Computed values

| compound | symmetry | method | mean distance between the calcium site and the 4 closest atoms [angstrom] |
|---|---|---|---|
| CdZn$_{3}$Ca$_{2}$Se$_{2}$Te$_{4}$ | C2, No. 5 | DFT-r2SCAN | 2.924 |
| Ca2ZnN2 | C2/m | DFT-r2SCAN | 2.431 |